First-principles data

According to r²SCAN, Ca2ZnY intermetallic [P4mm] has a density of electronic states g(E) within roughly 0.2 eV on either side of the Fermi level of 1.000 states/eV per atom, a Fermi-surface average of vF of 2.449 10⁵ m/s, an unscreened plasma energy averaged over polarisation directions of 2.819 eV, an in-plane Drude plasma frequency of 2.623 eV, a Drude ħω_p (c-axis component) of 3.175 eV and a bulk resistivity × MFP, directional mean of 20.46 10⁻¹⁶ Ω m².

At the PET-OMat-S (machine-learned potential) level, BaMg2Zn2 intermetallic [Cmmm] shows an isotropic shear modulus μ (Hill approximation) of 12.66 GPa, a Young's modulus E in the Hill approximation of 32.50 GPa, a Poisson's ratio (Voigt–Reuss–Hill average) of 0.284, an aggregate compressional wave velocity VP of 3.252 km s⁻¹, a polycrystalline shear wave velocity of 1.786 km s⁻¹ and an elastic Debye temperature θD of 198.8 K.